Simulation summary

- Al substituting for Cu at the metastable Σ5 (310)[001] symmetric tilt grain boundary in θ-CuAl₂, interface area per antisite atom A = 0.91 nm²: r2SCAN (remark: not checked against measurements) ΔE_seg for the lowest-energy segregation site, bulk CuAl₂ substitutional reference (negative = attractive) -0.26 eV